DFT results

Within r2SCAN, tetragonal In₃AuPd₄ (P4/mmm) is found to have a permittivity at 633 nm (ε1) of -6.3 and a permittivity at 633 nm (ε2) of 5.8.
rhombohedral Zn₁₆AgSc₂ (R3m) was studied in r2SCAN, where its permittivity at 633 nm (ε1) equals 1.8 and its permittivity at 633 nm (ε2) equals 23.
Sr3Au3Zn8 (Immm) was studied in r2SCAN, where its permittivity at 633 nm (ε1) equals -12 and its permittivity at 633 nm (ε2) equals 15.
monoclinic Mg₂Ra₃Sb₄ (C2/m) was studied in r2SCAN+rVV10, where its permittivity at 633 nm (ε1) equals 13 and its permittivity at 633 nm (ε2) equals 4.1.
Within r2SCAN, tetragonal Ag₈Cu₄Ca (I4/mmm) is found to have a permittivity at 633 nm (ε1) of -14 and a permittivity at 633 nm (ε2) of 5.2.
Within r2SCAN, CaZn2AlSi (Imm2) is found to have a permittivity at 633 nm (ε1) of 12 and a permittivity at 633 nm (ε2) of 20.
Within r2SCAN, tetragonal CuNbTi (P4/nmm) is found to have a permittivity at 633 nm (ε1) of -5.6 and a permittivity at 633 nm (ε2) of 27.
hexagonal PbCuTb (P6₃mc) was studied in r2SCAN, where its permittivity at 633 nm (ε1) equals 9.3 and its permittivity at 633 nm (ε2) equals 37.
cubic BiCoLa₃ (Pm3̄m) was studied in r2SCAN+rVV10, where its permittivity at 633 nm (ε1) equals 5.3 and its permittivity at 633 nm (ε2) equals 13.
Ag2Ga4Al (R-3m) was studied in r2SCAN, where its permittivity at 633 nm (ε1) equals -26 and its permittivity at 633 nm (ε2) equals 29.
Pr2Pd3Ge5 (Ibam) was studied in r2SCAN, where its permittivity at 633 nm (ε1) equals -1.4 and its permittivity at 633 nm (ε2) equals 19.
tetragonal Os₂Nb₂La (I4/mmm) was studied in r2SCAN, where its permittivity at 633 nm (ε1) equals 6.8 and its permittivity at 633 nm (ε2) equals 21.